## Ta(110) (clean surface), ordered monolayer of the phosphonic acid C6H2F5O3P (R-PO(OH)2 → RPO3H* + ½ H2, R = pentafluorophenyl), 3.72 molecules per nm², 2 per cell
rev-vdW-DF2 results
remark: this kind of calculation missed its lab check; such tilts were far too large
average chain tilt angle with respect to the surface normal: 21.5 deg

## bare SnO₂(110) in the rutile structure, ordered monolayer of the carboxylic acid C12H22O2 (R-COOH → RCOO* + H*, R = undec-10-enyl, H* on a surface anion), 4.66 molecules per nm², 2 per cell
rev-vdW-DF2 results
remark: this kind of calculation missed its lab check; sensitive to the slab's thickness; such tilts were far too large; not every molecule is bonded to the surface; protons moved, so the layer isn't quite the equation's product
average chain tilt angle with respect to the surface normal: 37.5 deg